{"compound": "Ba2PdGa7", "space_group": "P-4m2", "system": "(102) surface", "method": "r²SCAN", "surface energy [J/m2]": 0.82}
{"compound": "AlGd₃O₆", "space_group": "No. 2", "method": "r²SCAN", "shear modulus [GPa]": 64, "Young's modulus [GPa]": 167}
{"compound": "Tl2CdSnTe4", "space_group": "I-42m", "system": "temperature: 900, carriers: electrons, doping: 19", "method": "r2SCAN's bands with HSE06's correction to the gap (with spin-orbit coupling)", "calculated band gap with spin-orbit coupling [eV]": 0.69}
{"compound": "HfMoN", "space_group": "P-62m", "method": "r²SCAN", "density [g/cm³]": 12.39, "energy above competing phases [meV/atom]": 1026, "cohesive energy [eV/atom]": 5.88, "states at Fermi level [per eV per atom]": 0.27}
{"compound": "TlCsSiSe₃", "space_group": "No. 12", "method": "r2SCAN+rVV10", "volume [Å³/atom]": 32.6}
{"compound": "Bi₂PbSe₄", "space_group": "No. 166", "method": "r2SCAN+rVV10", "density [g/cm³]": 7.70, "energy above competing phases [meV/atom]": 1, "cohesive energy [eV/atom]": 3.22}
{"compound": "MoSc₂", "space_group": "No. 129", "method": "GGA-PBEsol", "volume [Å³/atom]": 20.4}
{"compound": "GaHo₃O₆", "space_group": "No. 36", "method": "r²SCAN", "shear modulus [GPa]": 72, "Young's modulus [GPa]": 188}
{"compound": "Ti₃ZrN₄", "space_group": "No. 221", "method": "r²SCAN", "resistivity at 300 K of a square wire 8 nm wide in r2SCAN, with any correction for spin-orbit coupling [μΩ cm]": 27.5, "Drude lifetime of the electrons at 300 K [fs]": 3.8, "phonon-limited resistivity at 77 K by Ziman's formula in r2SCAN, with any correction for spin-orbit coupling [μΩ cm]": 2.31, "plasma energy in r2SCAN [eV]": 7.57, "rise of the phonon-limited resistivity with temperature at 300 K in r2SCAN, with any correction for spin-orbit coupling [% per K]": 0.409, "ratio of the highest to the lowest resistivity by direction in r2SCAN, with any correction for spin-orbit coupling": 1.00}
{"compound": "C49 titanium disilicide (010)", "space_group": "No. 63", "method": "r²SCAN", "work function [eV]": 4.18, "measured": "TiSi2 (Fddd): work function = 3.95 eV"}
{"compound": "Zr₂HfSe₆", "space_group": "No. 164", "method": "r2SCAN+rVV10", "volume [Å³/atom]": 25.5}
{"compound": "InBiTeO₆", "space_group": "No. 149", "method": "r²SCAN", "density [g/cm³]": 7.31, "energy above competing phases [meV/atom]": 29, "cohesive energy [eV/atom]": 4.06}
{"compound": "TaLa₂NaO₆", "space_group": "No. 14", "method": "r²SCAN", "shear modulus [GPa]": 56, "Young's modulus [GPa]": 143}
{"compound": "AlTi₅Sb₂", "space_group": "No. 140", "method": "r²SCAN", "density [g/cm³]": 5.95, "energy above competing phases [meV/atom]": -33, "cohesive energy [eV/atom]": 4.58, "states at Fermi level [per eV per atom]": 0.69}
{"compound": "CaSiO3", "space_group": "P21/c", "method": "r²SCAN", "bulk modulus [GPa]": 99, "measured": "CaSiO3 (perovskite, Pm-3m): bulk modulus = 246 GPa (third-order Birch-Murnaghan fit, X-ray diffraction compression)"}
{"compound": "Dy2MgS4", "space_group": "Fd-3m", "method": "r²SCAN", "shear modulus [GPa]": 27, "Young's modulus [GPa]": 71}